Computed values

r2SCAN+rVV10 on rescaled rev-vdW-DF2 geometries run on out-diffusion of carbon at the stepped (211) surface of iridium, C coverage 1.4 nm⁻², lowest-energy subsurface site (depth ≤ 2.15 Å) → lowest-energy adsorption site finished: overall electronic energy barrier (w/o ZPVE) = 0.04 eV